Simulation summary

TaRhP in Pnma by r²SCAN -> Fermi-level DOS projected onto Ta 5d orbitals (per eV per Ta atom) 0.87, Fermi-level DOS projected onto Rh 4d orbitals (per eV per Rh atom) 0.54, Fermi-level DOS projected onto P 3p orbitals (per eV per P atom) 0.17